| Crystal | Symmetry | System | Functional | Remark | Result |
|---|---|---|---|---|---|
| orthorhombic BeSiN2 | Pna21 | Te substituting for Be, 1 in 8 | MACE-MPA-0 (machine-learned potential) | - | energy of substitution 9.6 eV |
| NiIrTiSc | F-43m, No. 216 | neutral Ti-on-Ir antisite, 32-atom simulation cell, with respect to the elemental phases | MACE-MPA-0 (machine-learned potential) | - | E_form 2.7 eV |
| Ni2PtMn | I-4m2, No. 119 | Cu incorporated on the Pt sublattice, 1 in every 8 substituted | r2SCAN | - | electronic density of states near the Fermi level (within about 0.4 eV) 0.905 states/eV per atom; spin polarization near the Fermi level -45.93 %; total spin magnetic moment of the cell 10.44 μ_B; largest local magnetic moment (spin contribution) 3.841 μ_B |
| spinel Ga2ZnO4 | - | Re incorporated on the Ga sublattice, Re doping level: 25% | PBEsol+SOC | - | calculated max. energy gap near E_F 2.007 eV; calculated energy of the lowest unoccupied state relative to the highest occupied state 0.000 eV |
| SnCuNi2 | Pmmm, No. 47 | - | optB86b-vdW | - | electronic density of states near the Fermi level (within about 0.4 eV) 0.566 states/eV per atom |
| TaAg | Pm-3m | - | PBEsol | doubtful: two programs disagree under PBEsol | n at 589 nm 2.387; k at 193 nm 2.489 |
| VMgO3 | Cmcm, No. 63 | Mo incorporated on the Mg sublattice, Mo doping level: 25% | vdW-DF | - | total spin magnetic moment of the cell 6 μ_B; largest local magnetic moment (spin contribution) 2.004 μ_B |
| Ga4Pd3IrLa2 | P-4m2, No. 115 | - | r2SCAN | - | unit-cell edge length a 4.349 Å; c-axis lattice parameter 10.23 Å |